Computed values

Within SCAN+rVV10, MoWS₂Te₂ (P2/m) (remark: doubtful) is found to have an electron effective mass m* of 0.65 m0. Within r²SCAN+rVV10, a sheet of NiCuS4 (C2/c) (2 layers) (remark: doubtful: the average over energy may be far from the value at the Fermi level itself, and can even change the other way) is found to have an electronic density of states near the Fermi level (within about 0.2 eV) of 0.584 states/eV per atom. the Cu₂SiSeTe₂(010) surface (Cmc2₁) (10.5 Å thick film) was studied in HSEsol, where its ionisation energy equals 5.3 eV. Co₄Cr₃Mn₅Ge₄ (P4̄3m) was studied in MACE-MPA-0 (machine-learned potential), where its V/N equals 12 Å3/atom. Within r2SCAN, RhAsP (P21/c) is found to have an electron effective mass m* of 1.87 m0. Ti2ZnGa (P4/mmm) was studied in r²SCAN+SOC, where its electronic density of states near the Fermi level (within about 0.4 eV) equals 0.790 states/eV per atom. Within PBEsol, the CoMoNb₂(110) surface (Fm3̄m) (8.8 Å thick film) is found to have an electronic density of states near the Fermi level (within about 0.2 eV) of 0.935 states/eV per atom, a near-EF spin polarization of 8.83 % and a maximum local spin moment of 0.981 Bohr magnetons. Within PBEsol, SnBe₂SiAs₄ (I4̄) is found to have a second-order elastic constant C13 of 49.32 GPa, a second-order elastic constant C33 of 120.5 GPa, a second-order elastic constant C44 of 59.65 GPa and a Poisson's ratio (Voigt–Reuss–Hill average) of 0.228. The neutral Vac_B defect (site 7 of 8) in Co₃Fe₅B₈ (Pm) (32-atom supercell) was studied in r2SCAN, where its electronic density of states near the Fermi level (within about 0.4 eV) equals 0.556 states/eV per atom, its near-EF spin polarization equals -44.40 %, its total magnetization of the cell equals 15.63 Bohr magnetons and its maximum local spin moment equals 2.067 Bohr magnetons. Within SOGGA, the neutral Vac_Sc defect (next to 2 C and 1 O) in Sc₈C₃O (R3̄m) (48-atom supercell) is found to have an electronic density of states near the Fermi level (within about 0.4 eV) of 0.733 states/eV per atom. A sheet of PtTa2S6 (C2/m) (2 layers) was studied in r²SCAN+D3(BJ), where its average nearest-neighbor distance equals 2.398 Å, its thickness d from the bottommost to the topmost atom equals 9.492 Å and its average interlayer distance d equals 5.878 Å. Ba2SiGeN4 (I-4) was studied in PBEsol, where its E_onset (α = 10 μm⁻¹) equals 3.162 eV, its 589 nm reflectivity equals 21.62 %, its refractive index at 589 nm equals 2.738, its extinction coefficient at 589 nm equals 0.000, its refractive index at 193 nm equals 2.359 and its extinction coefficient at 193 nm equals 1.636. Within HSE06, the (100) surface of MgLaCu2Al (I-4m2) (8.3 Å film) (remark: doubtful: it includes the strain energy of another functional's geometry) is found to have a surface energy γ of 1.1 J m⁻². Within HISS, Rh₃Ta (P6₃/mmc) is found to have a calculated bandgap energy of 0.0 eV. Within vdW-DF2, the Ti₂N(101̄1) surface (P3̄1m) (6.5 Å thick film) (remark: doubtful: it includes the strain energy of another functional's geometry) is found to have a surface energy γ of 1.9 J m⁻². The neutral Vac_Na defect in NaIO₃ (Pnma) (40-atom cell, μi = μi(pure element)) was studied in PBEsol, where its formation enthalpy equals 4.9 eV. Mn substituting for Li in LiNbO2 (P63/mmc) (1 in 8) was studied in HSE06, where its calculated largest gap near EF equals 2.082 eV, its calculated energy gap between occupied and unoccupied states equals 0.000 eV, its total magnetization of the cell equals 4 Bohr magnetons and its maximum local spin moment equals 4.332 Bohr magnetons. the Zn₂NBr(100) surface (Pna2₁) (15.5 Å thick film) was studied in PBEsol, where its electron affinity χ equals 4.2 eV. Within PBEsol, the neutral Vac_Ba defect in Zn₂SrBa (R3m) (28-atom cell, μi = μi(pure element)) is found to have a formation enthalpy of 1.6 eV. Within PBEsol, the CoFeMn₂(112̄0) surface (R3m) (7.3 Å thick film) (remark: doubtful: the cells may be in different spin or electronic states, so their differences needn't come from the stated change) is found to have an electronic density of states near the Fermi level (within about 0.2 eV) of 1.279 states/eV per atom and a near-EF spin polarization of -4.81 %. A two-dimensional crystal of TaSSe (R3m) (number of layers: 4) was studied in LDA (remark: doubtful), where its vacuum work function equals 6.0 eV. the AuMg₂Ba(112̄0) surface (R3m) (7.2 Å thick film) was studied in HISS (remark: doubtful: it includes the strain energy of another functional's geometry), where its surface energy γ equals 0.6 J m⁻². VNi2Zn (P4/mmm) was studied in PBEsol, where its θD from the mean sound velocity equals 472.1 K. Within PBEsol, the CoRuSc₄(100) surface (I422) (9.4 Å thick film) is found to have an electronic density of states near the Fermi level (within about 0.2 eV) of 0.889 states/eV per atom.